## Mn2GaC MAX phase (space group P63/mmc)
r²SCAN results
formation energy from the elements: -0.16 eV per atom